Ti3Rh2Pt2 (C2/m, #12) by BEEF-vdW → electronic DOS in a window of about ±0.4 eV centered on the Fermi energy 0.879 states/eV per atom
MoIr4Cu3Al4 (C2, #5) by PBEsol → min. optical phonon freq. at Γ (imag. as negative) 69.53 cm^-1